Computed values

According to r²SCAN+rVV10, one H2 molecule in Si<sub>27</sub>C<sub>18</sub>O<sub>45</sub>H<sub>54</sub> supercell representing low-k OSG (SiCOH) with 2 terminal methyls per 3 Si (most stable site in a single supercell, center 2.87 Å from the nearest unperturbed host atom, shortest guest–host distance d(H–H) = 2.73 Å, static) (remark: the glass is a bond-switching model) has a highest harmonic vibrational wavenumber of the guest in the rigid glass of 4360 cm⁻¹, a 2nd highest harmonic frequency of the guest (host atoms fixed) of 220 cm⁻¹, a harmonic wavenumber ν̃ of the 3rd highest guest mode in a rigid glass matrix of 190 cm⁻¹ and a harmonic wavenumber ν̃ of the 4th highest guest mode in a rigid glass matrix of 150 cm⁻¹. At the r²SCAN+rVV10 level, one CH4 molecule in densified form of amorphous SiO<sub>2</sub> (at the transition state in the bottleneck of one simulation cell, within a ring of 9 Si and 9 O, centered 2.17 Å from the nearest atom of the unperturbed glass, shortest contact H···O 2.05 Å) (remark: the glass is a bond-switching model) shows a harmonic wavenumber ν̃ of the 7th highest guest mode in a rigid glass matrix of 1400 cm⁻¹, a harmonic wavenumber ν̃ of the 8th highest guest mode in a rigid glass matrix of 1370 cm⁻¹, a harmonic wavenumber ν̃ of the 9th highest guest mode in a rigid glass matrix of 1310 cm⁻¹, a harmonic wavenumber ν̃ of the 10th highest guest mode in a rigid glass matrix of 680 cm⁻¹, a harmonic wavenumber ν̃ of the 11th highest guest mode in a rigid glass matrix of 550 cm⁻¹ and a harmonic wavenumber ν̃ of the 12th highest guest mode in a rigid glass matrix of 500 cm⁻¹. At the r²SCAN+rVV10 level, one Xe atom in amorphous organosilicate dielectric (SiCOH) with a CH<sub>2</sub> bridge fraction of 0.25 (model composition Si<sub>32</sub>C<sub>16</sub>O<sub>48</sub>H<sub>32</sub>) (transition state at the bottleneck of one simulation cell, in a ring of 12 Si, 3 C and 9 O atoms, centered 1.57 Å from the nearest atom of the unperturbed glass, shortest contact Xe–H 2.62 Å) (remark: the glass is a bond-switching model) shows a highest harmonic vibrational wavenumber of the guest in the rigid glass of 120 cm⁻¹ and a 2nd highest harmonic frequency of the guest (host atoms fixed) of 70 cm⁻¹. At the r²SCAN+rVV10 level, one H2O molecule in phosphosilicate glass (P/Si molar ratio 0.125, simulated as Si<sub>32</sub>P<sub>4</sub>O<sub>74</sub>) (at rest in the lowest-energy site of one cell, centered 2.53 Å from the nearest atom of the pristine glass, shortest contact H–O 1.72 Å) (remark: the glass is a bond-switching model) shows a harmonic wavenumber ν̃ of the 7th highest guest mode in a rigid glass matrix of 260 cm⁻¹, a harmonic wavenumber ν̃ of the 8th highest guest mode in a rigid glass matrix of 150 cm⁻¹ and a harmonic wavenumber ν̃ of the 9th highest guest mode in a rigid glass matrix of 80 cm⁻¹. According to r²SCAN+rVV10, one CO2 molecule in borophosphosilicate glass with three B and two P to 14 Si (modelled as Si28B6P4O75) (at one cell's lowest site, centred 2.95 Å from the nearest atom of the undisturbed glass, closest contact C to O 2.94 Å, at rest) (remark: the glass is a bond-switching model) has a highest harmonic vibrational wavenumber of the guest in the rigid glass of 2410 cm⁻¹, a 2nd highest harmonic frequency of the guest (host atoms fixed) of 1350 cm⁻¹, a harmonic wavenumber ν̃ of the 3rd highest guest mode in a rigid glass matrix of 640 cm⁻¹, a harmonic wavenumber ν̃ of the 4th highest guest mode in a rigid glass matrix of 640 cm⁻¹, a harmonic wavenumber ν̃ of the 5th highest guest mode in a rigid glass matrix of 120 cm⁻¹ and a harmonic wavenumber ν̃ of the 6th highest guest mode in a rigid glass matrix of 90 cm⁻¹.